{"formula": "monoclinic ordered PtNiGa₁.₅Al₁.₅", "sg": "Pm, No. 6", "xc": "LDA", "near-Fermi-level density of states (DOS, window half-width ≈ 0.4 eV) [states/eV per atom]": 0.225}
{"formula": "tetragonal Ta₄N₅", "sg": "I4/m, No. 87", "xc": "LDA", "near-Fermi-level density of states (DOS, window half-width ≈ 0.4 eV) [states/eV per atom]": 0.200}